ωB97M-V/SMD//B3LYP-D4 with no outer waters predicts that the neutral complex [CrO$_2$(H$_3$SiO$_4$)(OH)] in water (tetrahedral, singlet, ligand bound by 1 O, protonated at O ×3; ligand, in any protonation state: silicate) has a Wiberg bond index between Cr and the ligand O atom of 0.79, a smallest Cr–O(oxo) WBI of 1.79, a largest Cr=O Wiberg bond index of 1.81 and a Cr–OH Wiberg bond index of 0.89.